Compound & Space group & Theory & Remark & ΔH$_{mix}$ relative to W$_{3}$Au (Pm$\bar{3}$n) and Ta$_{3}$Au (Pm$\bar{3}$n) [meV atom⁻¹] \\
\hline
tetragonal Au$_{2}$Ta$_{5}$W & P$\bar{4}$m2 & HSE12 & doubtful: it includes the strain energy of another functional's geometry & 3.201 \\